r2SCAN+rVV10 gives rhombohedral Nb3S8V (#166) an exfoliation energy normalised by in-plane area of 21.3 meV/Å², an E_exf per atom of 70 meV atom⁻¹, an E_exf (lower-energy stacking) of 23.8 meV/Å², a monolayer density of states at the Fermi level of 0.38 per eV per atom and a work function W of the 2D sheet of 5.67 eV.
r2SCAN+rVV10 predicts that monoclinic PS4Y (#12) has an exfoliation energy normalised by in-plane area of 13.6 meV/Å², an E_exf per atom of 54 meV atom⁻¹, a monolayer E_vac − E_VBM of 6.76 eV, a depth of the monolayer conduction band minimum below the vacuum level of 4.60 eV and a layer thickness between outermost atomic planes of 4.28 Å.
r2SCAN+rVV10 predicts that HfVSe4 (C2/m) has an exfoliation energy normalised by in-plane area of 19.0 meV/Å², an E_exf per atom of 71 meV atom⁻¹, an E_exf (lower-energy stacking) of 21.5 meV/Å², a monolayer density of states at the Fermi level of 0.22 per eV per atom and a work function W of the 2D sheet of 5.78 eV.
r2SCAN+rVV10 predicts that rhombohedral Ca2CuNi (#160) has an exfoliation energy normalised by in-plane area of 52.8 meV/Å², an E_exf per atom of 186 meV atom⁻¹, a monolayer density of states at the Fermi level of 0.89 per eV per atom, a work function W of the 2D sheet of 3.07 eV and a layer thickness between outermost atomic planes of 3.55 Å.
r2SCAN+rVV10 gives orthorhombic AgNbO7Se2 (#63) an exfoliation energy normalised by in-plane area of 37.0 meV/Å², an E_exf per atom of 95 meV atom⁻¹, a monolayer E_vac − E_VBM of 5.09 eV, a depth of the monolayer conduction band minimum below the vacuum level of 3.19 eV and a layer thickness between outermost atomic planes of 4.49 Å.
r2SCAN+rVV10 gives monoclinic Ba8Ir2Rh (#12) an exfoliation energy normalised by in-plane area of 35.5 meV/Å², an E_exf per atom of 211 meV atom⁻¹, an E_exf (lower-energy stacking) of 36.1 meV/Å², a monolayer density of states at the Fermi level of 0.86 per eV per atom and a work function W of the 2D sheet of 2.53 eV.
r2SCAN+rVV10 gives monoclinic Mn2PtS6 (#12) an exfoliation energy normalised by in-plane area of 19.1 meV/Å², an E_exf per atom of 64 meV atom⁻¹ and an E_exf (lower-energy stacking) of 19.7 meV/Å².
r2SCAN+rVV10 gives orthorhombic S3Ti (#63) an exfoliation energy normalised by in-plane area of 19.6 meV/Å², an E_exf per atom of 42 meV atom⁻¹, an E_exf (lower-energy stacking) of 22.2 meV/Å², a monolayer E_vac − E_VBM of 5.59 eV and a depth of the monolayer conduction band minimum below the vacuum level of 5.07 eV.
r2SCAN+rVV10 gives monoclinic Cl2Ge3S2 (#12) an exfoliation energy normalised by in-plane area of 24.2 meV/Å², an E_exf per atom of 97 meV atom⁻¹, a monolayer E_vac − E_VBM of 5.52 eV and a depth of the monolayer conduction band minimum below the vacuum level of 3.71 eV.
r2SCAN+rVV10 predicts that orthorhombic CFN2V (#63) has an exfoliation energy normalised by in-plane area of 39.8 meV/Å², an E_exf per atom of 89 meV atom⁻¹, a monolayer E_vac − E_VBM of 6.02 eV and a depth of the monolayer conduction band minimum below the vacuum level of 5.29 eV.
r2SCAN+rVV10 gives triclinic AuGaTe3 (#2) an exfoliation energy normalised by in-plane area of 18.5 meV/Å², an E_exf per atom of 85 meV atom⁻¹ and a monolayer E_vac − E_VBM of 5.34 eV.
r2SCAN+rVV10 gives TeSeO4 (Pmmn) an exfoliation energy normalised by in-plane area of 29.5 meV/Å², an E_exf per atom of 111 meV atom⁻¹, a monolayer E_vac − E_VBM of 6.83 eV and a depth of the monolayer conduction band minimum below the vacuum level of 2.73 eV.
r2SCAN+rVV10 predicts that rhombohedral BrNZr (#166) has an exfoliation energy normalised by in-plane area of 16.5 meV/Å², an E_exf per atom of 31 meV atom⁻¹, a monolayer E_vac − E_VBM of 6.59 eV and a depth of the monolayer conduction band minimum below the vacuum level of 4.65 eV.
r2SCAN+rVV10 gives rhombohedral ClOU (#166) an exfoliation energy normalised by in-plane area of 14.6 meV/Å², an E_exf per atom of 32 meV atom⁻¹, a work function W of the 2D sheet of 4.77 eV, a layer thickness between outermost atomic planes of 6.75 Å and a monolayer strain on release from the crystal of 0.0 %.
r2SCAN+rVV10 predicts that C8H6Cl2HgN4 (P2/c) has an exfoliation energy normalised by in-plane area of 20.5 meV/Å², an E_exf per atom of 37 meV atom⁻¹ and a monolayer E_vac − E_VBM of 6.53 eV.
r2SCAN+rVV10 predicts that trigonal CTe2Ti2 (#164) has an exfoliation energy normalised by in-plane area of 25.5 meV/Å², an E_exf per atom of 48 meV atom⁻¹, a monolayer density of states at the Fermi level of 0.94 per eV per atom, a work function W of the 2D sheet of 4.61 eV and a layer thickness between outermost atomic planes of 6.30 Å.